First-principles data

With r2SCAN meta-GGA, we obtain for SrBi(CO3)2 in C2/c a C_abs/V of a small sphere in water (400–700 nm) of 20 μm²/μm³ and a C_abs/V of a small sphere in water (700–1350 nm) of 3.8 μm²/μm³.
With r2SCAN meta-GGA, we obtain for Au3PdSr2Ge4 in P-4m2, no. 115 an enthalpy of formation of -0.56 eV/atom.
Calculations on PuPdCl6 in C2/m, no. 12 with r2SCAN+rVV10 yield a maximum sphere-projected spin moment of 3.96 μB.
Calculations on C21H18O7 in P1 with r2SCAN+rVV10 yield a bulk modulus divided by modulus of rigidity of 2.25, a P-wave velocity VP of 3.60 km/s, a transverse wave speed cT of 1.90 km/s, an average elastic wave velocity vm of 2.13 km/s, a ΘD of 304 K and a minimum lattice thermal conductivity of 0.95 W/mK.